First-principles data

According to r²SCAN+rVV10//rev-vdW-DF2, the reaction RhCl(CO)2* → Rh(CO)2* + Cl* on Rh(111) precovered with 3.0 Cl per nm² (1.01 nm² cell) (remark: the same calculation in rev-vdW-DF2 missed its lab check on clean surfaces' barriers; the slab's lower magnetic state isn't used) has an activation barrier from the adsorbed reactant of 0.48 eV, an energy of the transition state relative to the gas-phase reactant of -3.48 eV and an energy of the transition state less that on the clean surface, both relative to the gas of 0.41 eV.
According to optB88-vdW//rev-vdW-DF2, Al(CH₃)Cl* dissociation into AlCl* and CH₃* on Mo(111) (remark: the same calculation in rev-vdW-DF2 missed its lab check) has an activation barrier from the adsorbed reactant of 0.40 eV.
At the rev-vdW-DF2 level, iodine abstraction from adsorbed Al(Me-amd)I by the aluminum/scandium-terminated (111) face of Al₃Sc to leave Al(Me-amd) and I on the surface (Me-amd: N,N'-dimethylacetamidinate) (remark: this method missed its lab check) shows an activation barrier from the adsorbed reactant of 0.15 eV.
According to optB88-vdW//rev-vdW-DF2, SiClCH₃* dissociation into CH₃* and SiCl* on Ru(0001) (remark: the same calculation in rev-vdW-DF2 missed its lab check) has an activation barrier from the adsorbed reactant of 0.73 eV.
At the r²SCAN+rVV10//rev-vdW-DF2 level, the surface reaction cyclo[CCH₂CH₂CHCHCH₂CH₂CH](ads) → cyclo[CCH₂CHCHCHCH₂CH₂CH](ads) + H(ads) on IrSi(011) (Si termination, b < a < c setting) (remark: the same calculation in rev-vdW-DF2 missed its lab check) shows an activation barrier from the adsorbed reactant of 0.51 eV.
At the RPBE//rev-vdW-DF2 level, the reaction Ta(CH3)* → Ta* + CH3* on Al-terminated Al3Ta(110) shows an activation barrier from the adsorbed reactant of 0.96 eV.
According to optB88-vdW//rev-vdW-DF2, CHNH* dissociation into CH* and NH* on W(110) (remark: the same calculation in rev-vdW-DF2 missed its lab check) has an activation barrier from the adsorbed reactant of 0.47 eV.
According to r²SCAN+rVV10//rev-vdW-DF2, the reaction cyclo[CCHCH(O)CHCHCH]* → CHCHCHCCHCHO* on Ir(111) (remark: the same calculation in rev-vdW-DF2 missed its lab check) has an activation barrier from the adsorbed reactant of 1.11 eV.
According to r²SCAN+rVV10//rev-vdW-DF2, SiI₃CH₃* dissociation to SiI₂CH₃* + I* over the hexagonal MoSi₂(101̄1) surface with Si termination (remark: the same calculation in rev-vdW-DF2 missed its lab check; the surface itself rearranges) has an activation barrier from the adsorbed reactant of 0.34 eV and an energy of the transition state relative to the gas-phase reactant of -0.38 eV.
At the r²SCAN+rVV10//rev-vdW-DF2 level, the reaction Mo(OH)Cl4* → MoCl4* + OH* on Si-terminated Mo3Si(110) (remark: the same calculation in rev-vdW-DF2 missed its lab check) shows an activation barrier from the adsorbed reactant of 0.41 eV.
According to rev-vdW-DF2, the reaction CH3CH(CH2)NCHCNC* → CH3C(CH2)NCHCNC* + H* on Ni-terminated δ-Ni2Si(100) (axes b < a < c) (remark: this method missed its lab check) has an activation barrier from the adsorbed reactant of 0.69 eV.
According to rev-vdW-DF2, SiClF₃* → SiF₃* + Cl* on Ni/Si-terminated NiSi(111) (remark: this method missed its lab check) has an activation barrier from the adsorbed reactant of 0.49 eV and an energy of the transition state relative to the gas-phase reactant of 0.21 eV.
According to RPBE//rev-vdW-DF2, the reaction Al(N(CH3)2)2(Cp)* → Al(N(CH3)2)2* + (Cp)* on Al-terminated γ-TiAl(110) has an activation barrier from the adsorbed reactant of 0.18 eV and an energy of the transition state relative to the gas-phase reactant of -0.58 eV.
At the optB88-vdW//rev-vdW-DF2 level, the reaction Ni(CH3CH(CH3)NC(CH3)NC(CH3)CH3)(iPr-amd)* → Ni(iPr-amd)* + CH3CH(CH3)NC(CH3)NC(CH3)CH3* on Al/Ni-terminated NiAl(110) (iPr-amd: N,N'-diisopropylacetamidinate) (remark: the same calculation in rev-vdW-DF2 missed its lab check) shows an activation barrier from the adsorbed reactant of 0.88 eV.
According to rev-vdW-DF2, the reaction Ti(N(CH3)2)2(Cp)* → Ti(N(CH3)2)2* + (Cp)* on Si-terminated TiSi(210) (axes b < c < a) (remark: this method missed its lab check; the saddle has no imaginary mode on a rigid slab; the surface itself rearranges; DFT didn't follow the whole path) has an activation barrier from the adsorbed reactant of 0.82 eV.
According to r²SCAN+rVV10//rev-vdW-DF2, dissociation of adsorbed SiH₂CH₂CHCH₂ into adsorbed SiHCH₂CHCH₂ and an adsorbed H atom on Si-terminated PtSi(011) (axes b < a < c) (remark: the same calculation in rev-vdW-DF2 missed its lab check) has an activation barrier from the adsorbed reactant of 0.22 eV.